{"formula": "rhombohedral Au₂Sn₃", "sg": "R-3c", "case": "(10-11)-oriented surface, 11.7 Å thick", "xc": "PBEsol", "DOS near E_F (about ±0.2 eV) [states/eV per atom]": 0.461}
{"formula": "hexagonal HfRh₃Ge₂", "sg": "P6₃/mmc", "xc": "mTASK", "computed electronic band gap [eV]": 0.00}